formula; case; functional; remark; log10 of the reactive sticking coefficient at 300 °C, neglecting site blocking by the layer
the reaction Co(CH2CHCH2)(CO)3* → Co(CH2CHCH2)(CO)2* + CO* on Si-terminated CoSi2(111) precovered with 8.1 Cl per nm²; 1.49 nm² cell; harmonic transition-state theory on r2SCAN+rVV10//rev-vdW-DF2; "the same calculation in rev-vdW-DF2 missed its lab check on clean surfaces' barriers; the layer rearranges into a higher form than its reference, and a lower one may exist; the barrier may be far too high, as the top wasn't joined to the reactant; any barrier to entering the layer is left out; no saddle, as the path falls straight to the products; may be too fast, as any rise to the separated fragments isn't counted"; -6.4